Cr2O3 (space group Ia-3)
functional: r2SCAN+U
crystallographic density Dx: 5.03 g/cc
formation energy with respect to competing phases: 65 meV per atom
measured: Cr2O3 (R-3c): density 5.1 g/cm³ (pigment)

Sr7Cl2F12 (space group P-6)
functional: r2SCAN meta-GGA
crystallographic density Dx: 4.48 g/cc
formation energy with respect to competing phases: 9 meV per atom
E_coh per atom: 5.28 eV/atom

NaF (space group P42/m)
functional: r2SCAN+rVV10
crystallographic density Dx: 2.57 g/cc
formation energy with respect to competing phases: 39 meV per atom
E_coh per atom: 3.95 eV/atom
measured: NaF (Fm-3m): cohesive energy 181.8 kcal/mol; NaF (villiaumite, Fm-3m): density 2.8021 g/cm³ (X-ray)

Sr2As (space group R-3m)
functional: r2SCAN meta-GGA
crystallographic density Dx: 3.07 g/cc
formation energy with respect to competing phases: 74 meV per atom
density of states at the Fermi energy: 0.50 per eV per atom

antiperovskite Sr3SnO (space group Pm-3m)
functional: r2SCAN+rVV10
crystallographic density Dx: 4.91 g/cc
formation energy with respect to competing phases: -65 meV per atom
E_coh per atom: 4.17 eV/atom
density of states at the Fermi energy: 0.00 per eV per atom
measured: density 4.78 g/cm³ (perovskite type)

hexagonal diantimony triselenide (space group P6₃mc)
functional: r2SCAN+rVV10
crystallographic density Dx: 4.47 g/cc
formation energy with respect to competing phases: 148 meV per atom
E_coh per atom: 2.88 eV/atom
measured: Sb2Se3 (Pnma): cohesive energy 2.82 eV per atom (heats of formation); Sb2Se3 (orthorhombic, Pnma): density 5.81 g/cm³

TlPO3 (space group P-421c)
functional: r2SCAN+rVV10
crystallographic density Dx: 6.06 g/cc
formation energy with respect to competing phases: -98 meV per atom
E_coh per atom: 4.90 eV/atom

tetragonal InK₂Te₄Tl (space group I-42m)
functional: r2SCAN+rVV10
crystallographic density Dx: 5.52 g/cc
formation energy with respect to competing phases: 4 meV per atom
E_coh per atom: 2.88 eV/atom

tetragonal F₄O₄Ti₃ (space group P-4m2)
functional: r2SCAN meta-GGA
crystallographic density Dx: 3.68 g/cc
E_coh per atom: 6.07 eV/atom

ThCoSi (space group I41md)
functional: DFT (PBEsol)
crystallographic density Dx: 9.49 g/cc
density of states at the Fermi energy: 0.94 per eV per atom

CoSn-type InNi
functional: r2SCAN+rVV10
crystallographic density Dx: 8.57 g/cc
formation energy with respect to competing phases: -25 meV per atom
E_coh per atom: 4.00 eV/atom
density of states at the Fermi energy: 0.41 per eV per atom

cubic HfN₄Ti₃ (space group Pm-3m)
functional: r2SCAN meta-GGA
crystallographic density Dx: 7.76 g/cc
formation energy with respect to competing phases: 37 meV per atom
E_coh per atom: 6.85 eV/atom
density of states at the Fermi energy: 0.41 per eV per atom

Zn2Sn2SbP3 (space group Pmm2)
functional: r2SCAN+rVV10
crystallographic density Dx: 4.98 g/cc
formation energy with respect to competing phases: 38 meV per atom
E_coh per atom: 3.15 eV/atom

monoclinic Be₇LiOs₂Si₂ (space group Cm)
functional: r2SCAN meta-GGA
crystallographic density Dx: 7.35 g/cc
formation energy with respect to competing phases: 85 meV per atom
E_coh per atom: 4.75 eV/atom
density of states at the Fermi energy: 0.31 per eV per atom

orthorhombic AuKS (space group Cmcm)
functional: r2SCAN+rVV10
crystallographic density Dx: 5.65 g/cc
formation energy with respect to competing phases: -22 meV per atom
E_coh per atom: 3.45 eV/atom

B2 ruthenium monoaluminide (space group Pm-3m)
functional: r2SCAN meta-GGA
crystallographic density Dx: 8.02 g/cc
formation energy with respect to competing phases: -74 meV per atom
E_coh per atom: 5.66 eV/atom
density of states at the Fermi energy: 0.77 per eV per atom
measured: density 7.95 g/cm³ (B2)

monoclinic AgNa₂S₃Sb (space group P2₁/m)
functional: r2SCAN meta-GGA
crystallographic density Dx: 3.65 g/cc
formation energy with respect to competing phases: 43 meV per atom
E_coh per atom: 3.09 eV/atom

LaYAc2Sb2 (space group P-4m2)
functional: r2SCAN meta-GGA
crystallographic density Dx: 7.31 g/cc
E_coh per atom: 4.33 eV/atom

zinc-blende silver monoiodide
functional: r2SCAN+D4
crystallographic density Dx: 5.58 g/cc
measured: density 5.69 g/cm³ (miersite, cubic, 298 K, X-ray cell volume)

MoSi2-type PdZr₂
functional: r2SCAN meta-GGA
crystallographic density Dx: 7.97 g/cc
formation energy with respect to competing phases: -40 meV per atom
density of states at the Fermi energy: 0.62 per eV per atom
measured: PdZr2 (amorphous): density 7.97 g/cm³ (melt-spun metallic glass, nominal composition)

hexagonal Al₉BaFe₂ (space group P6/mmm)
functional: r2SCAN meta-GGA
crystallographic density Dx: 3.76 g/cc
formation energy with respect to competing phases: -14 meV per atom
E_coh per atom: 3.91 eV/atom
density of states at the Fermi energy: 0.46 per eV per atom
measured: density 3.64 g/cm³ (single crystal, measured density)

tetragonal Bi₃ClO₂S₂ (space group P4/nmm)
functional: r2SCAN+rVV10
crystallographic density Dx: 7.68 g/cc
formation energy with respect to competing phases: 1 meV per atom
E_coh per atom: 3.66 eV/atom

trigonal B₃CLi₄ (space group P-3m1)
functional: r2SCAN+rVV10
crystallographic density Dx: 1.50 g/cc
formation energy with respect to competing phases: 97 meV per atom
E_coh per atom: 4.33 eV/atom
density of states at the Fermi energy: 0.11 per eV per atom

trigonal molybdenum sulfoselenide (space group P3m1)
functional: vdW-DF3-opt2
crystallographic density Dx: 6.05 g/cc
formation energy with respect to competing phases: 39 meV per atom
density of states at the Fermi energy: 0.05 per eV per atom